1. otherwise H-saturated Si(110), reaction F* + H* → HF(g) (recombinative desorption) at two bonded surface atoms (Si-F and Si-H), surface supercell of 1.25 nm²: transition-state theory on RPBE//r2SCAN+rVV10 (remark: r2SCAN+rVV10 missed its lab check on barriers; the products lie above the transition state) log10 k (k in s⁻¹) at 400 °C -8.1, log10 k (k in s⁻¹) at 600 °C -3.2, log10 k (k in s⁻¹) at 800 °C -0.1, log10 k (k in s⁻¹) at 1000 °C 2.0
2. Cl-covered Si(001)-2×1, strained by +1.5% in its plane, reaction Ge (second layer) + Si (top layer) → Ge (top layer) + Si (second layer) (direct exchange between the top two layers; the two bonded atoms swap places directly, with no adatom or vacancy to help), 2.44 nm² cell: transition-state theory on RPBE//r2SCAN+rVV10 (remark: not checked against measurements) log10 k (k in s⁻¹) at 400 °C -11.0, log10 k (k in s⁻¹) at 600 °C -5.3, log10 k (k in s⁻¹) at 800 °C -1.8, log10 k (k in s⁻¹) at 1000 °C 0.7
3. SiO₂(0001) (α-quartz, 9.7 geminal SiOH/nm²), etch step (*O)SiCl3 + HCl(g) + H2O(g) → *OH + H2O(g) + SiCl4(g) (HCl breaking the last Si-O back bond, with H2O as the proton's relay; once the site has reacted with 1 HCl), in-plane cell area of 1.44 nm²: transition-state theory on HSE06-D3(BJ)//r2SCAN+rVV10 with a CCSD(T) cluster correction (remark: r2SCAN+rVV10 missed its lab check on barriers; a lower adsorbed state, with the proton already passed, may exist) log10 of the elementary-step rate constant in s⁻¹ from the adsorbed state at T = 25 °C -8.5, log10 of the elementary-step rate constant in s⁻¹ from the adsorbed state at T = 250 °C 0.6, log10 of the elementary-step rate constant in s⁻¹ from the adsorbed state at T = 600 °C 5.4
4. bare bixbyite In2O3(111), ligand transfer O* + NbF5 → O-NbF4* + F*, which hands F to a top In atom (originally bonded to 5 O), 1.78 nm² cell: transition-state theory on RPBE//r2SCAN+rVV10 (remark: not checked against measurements; a higher saddle may lie on the way) log10 k_ads→TS (s⁻¹) at 150 °C, adsorbed state as reactant 1.4, log10 k_ads→TS (s⁻¹) at 250 °C, adsorbed state as reactant 3.6, log10 k_ads→TS (s⁻¹) at 350 °C, adsorbed state as reactant 5.0
5. strained Si(001)-2x1:Cl (+3.0% in-plane, negative for compression), reaction C (second layer) + Si (top layer) → C (top layer) + Si (second layer) (direct exchange between the top two layers; the two bonded atoms swap places directly, with no adatom or vacancy to help), surface supercell of 2.51 nm²: transition-state theory on HSE06-D3(BJ)//r2SCAN+rVV10 (remark: not checked against measurements) log10 k (k in s⁻¹) at 400 °C -5.4, log10 k (k in s⁻¹) at 600 °C -1.1, log10 k (k in s⁻¹) at 800 °C 1.6, log10 k (k in s⁻¹) at 1000 °C 3.4
6. otherwise H-covered Ge(110), reaction SiH2Cl* + H* → SiH2* + HCl(g) (elimination from an adsorbed fragment; the group's Cl leaves with the other site's H) at two bonded surface atoms (Ge-SiH2Cl and Ge-H), 1.36 nm² cell: transition-state theory on r2SCAN+rVV10 (remark: not checked against measurements; the products lie above the transition state) log10 k (k in s⁻¹) at 300 °C -6.5, log10 k (k in s⁻¹) at 400 °C -3.6, log10 k (k in s⁻¹) at 500 °C -1.5
7. β-Si3N4(0001) with 6.0 NH2 and 6.0 NH per nm², reaction N-H* + SiH(NMe2)3 → N-SiH(NMe2)2* + HNMe2 (first ligand exchange), 1.50 nm² cell: transition-state theory on r2SCAN+rVV10 (remark: this method missed its lab check on barriers) log10 k_ads→TS (k in s⁻¹) at 100 °C -6.1, log10 k_ads→TS (k in s⁻¹) at 200 °C -2.2, log10 k_ads→TS (k in s⁻¹) at 300 °C 0.4, log10 k_ads→TS (k in s⁻¹) at 400 °C 2.2
8. hydroxylated monoclinic HfO2(-111), with 2.3 terminal OH and 2.3 bridging OH per nm², reaction O-H* + O-MoO2Cl* → (O)2MoO2* + HCl (later ligand exchange; following O-H* + MoO2Cl2 → O-MoO2Cl* + HCl; the grafted Mo is bonded to two O of the surface), 1.31 nm² cell: transition-state theory on r2SCAN+rVV10 (remark: this method missed its lab check on barriers; a higher saddle may lie on the way; a lower path may exist; the saddle may be that of another motion) log10 k (k in s⁻¹) at 100 °C -27.2, log10 k (k in s⁻¹) at 200 °C -18.5, log10 k (k in s⁻¹) at 300 °C -12.9, log10 k (k in s⁻¹) at 400 °C -8.9
9. hydroxyl-covered α-Al₂O₃(0001) surface bearing 15.3 bridging OH groups nm⁻², reaction O-H* + O-Hf(OH)3* → (O)2Hf(OH)2* + H2O (condensation; following O-H* + HfCl4 → O-HfCl3* + HCl and then O-HfCl3* + H2O → O-HfCl2(OH)* + HCl and then O-HfCl2(OH)* + H2O → O-HfCl(OH)2* + HCl and then O-HfCl(OH)2* + H2O → O-Hf(OH)3* + HCl; the grafted Hf is bonded to one O and two OH of the surface), surface supercell of 1.37 nm²: transition-state theory on RPBE//r2SCAN+rVV10 (remark: not checked against measurements; the products lie above the transition state) log10 k (k in s⁻¹) at 100 °C 5.8, log10 k (k in s⁻¹) at 200 °C 7.3, log10 k (k in s⁻¹) at 300 °C 8.3, log10 k (k in s⁻¹) at 400 °C 9.0
10. Si(001)-(2×1):H with one Ga atom in the nearest like top-layer position not directly bonded to the reaction site, which is itself not part of the H coverage, reaction SiHCl3(g) → SiHCl2* + Cl* (dissociative adsorption) at the two atoms of one dimer (bare Si and bare Si), H-free Ga, 2.36 nm² cell: transition-state theory on HSE06-D3(BJ)//r2SCAN+rVV10 (remark: r2SCAN+rVV10 missed its lab check on barriers) log10 k_ads→TS (k in s⁻¹) at 800 °C 10.9, log10 k_ads→TS (k in s⁻¹) at 1000 °C 11.1